DFT results

r2SCAN+U predicts that CoPdF₆ (space group R3̄) (evaluated at temperature T = 600 K) has a frequency below which heat is carried (50%) of 67 cm-1 and a frequency below which heat is carried (90%) of 160 cm-1.
DFT (r2SCAN) gives ZrNbP (space group Pnma) a vibrational free energy (50 K) of 43 meV/atom, a vibrational free energy (100 K) of 41 meV/atom, a vibrational free energy (200 K) of 29 meV/atom, a vibrational free energy (298 K) of 8 meV/atom, a vibrational free energy (600 K) of -100 meV/atom and a vibrational free energy (1000 K) of -301 meV/atom.
HSE06 + SOC gives holes in W2Se3S (space group P-6m2) a Seebeck coefficient at 300 K (doping 1e+18 per cm³) of 505 μV/K, a Seebeck coefficient at 300 K (doping 1e+19 per cm³) of 308 μV/K, a Seebeck coefficient at 300 K (doping 1e+20 per cm³) of 128 μV/K and a Seebeck coefficient at 300 K (doping 1e+21 per cm³) of 26 μV/K.
DFT (r2SCAN) gives TiP-type ZrAs (space group P6₃/mmc) a highest phonon frequency of 265 cm-1, a mean phonon frequency of 175 cm-1, a Debye temperature of the mean phonon frequency of 336 K, a widest phonon gap of 17 cm-1, a zero point energy of 32.6 meV/atom and an isochoric specific heat at 298 K of 0.281 J/(g K).
HSE06 + SOC gives n-type carriers in SrHfO₃ (space group Imma) a highest power factor over relaxation time (with a coefficient of at least 100 microvolt per K, 300 K) of 4.1 ×10¹⁰ W/(m K² s) and a highest power factor over relaxation time (with a coefficient of at least 100 microvolt per K, 600 K) of 15 ×10¹⁰ W/(m K² s).
r2SCAN+U gives Ba₂FeO₃F (space group P4/nmm) (evaluated at temperature T = 600 K) a lattice thermal conductivity (a) of 2.6 W/(m K), a lattice thermal conductivity (b) of 2.6 W/(m K) and a lattice thermal conductivity (c) of 1.2 W/(m K).
HSE06 + SOC gives n-type carriers in Sn(PO₄)F (space group Pnma) a Seebeck coefficient at 600 K (doping 1e+18 per cm³) of -490 μV/K, a Seebeck coefficient at 600 K (doping 1e+19 per cm³) of -295 μV/K and a Seebeck coefficient at 600 K (doping 1e+20 per cm³) of -122 μV/K.
r2SCAN+U predicts that Na₂CaVO(PO₄)₂ (space group Pnma) has a rms displacement at 298 K (Na, a) of 0.117 Å, a rms displacement at 298 K (Na, b) of 0.106 Å, a rms displacement at 298 K (Na, c) of 0.111 Å, a rms displacement at 298 K (Ca, a) of 0.085 Å, a rms displacement at 298 K (Ca, b) of 0.080 Å and a rms displacement at 298 K (Ca, c) of 0.093 Å.